{"formula": "PdAuAl", "sg": "P4/mmm", "xc": "r2SCAN", "density ρ [g/cc]": 11.91, "decomposition energy (negative if stable) [meV/atom]": 77, "cohesive energy (E_coh) [eV/atom]": 4.24, "D(EF) [per eV per atom]": 0.26}
{"formula": "Au2BrCl", "sg": "I4_1md, #109", "xc": "r2SCAN+rVV10", "density ρ [g/cc]": 8.19, "decomposition energy (negative if stable) [meV/atom]": 20, "cohesive energy (E_coh) [eV/atom]": 2.80}
{"formula": "H7Hf4Nb5", "sg": "I4mm, #107", "xc": "r2SCAN", "density ρ [g/cc]": 10.24, "decomposition energy (negative if stable) [meV/atom]": 99, "cohesive energy (E_coh) [eV/atom]": 4.89, "D(EF) [per eV per atom]": 0.68}
{"formula": "Ba2BiNdO6", "sg": "C2/m, #12", "xc": "r2SCAN", "density ρ [g/cc]": 7.19, "decomposition energy (negative if stable) [meV/atom]": -69}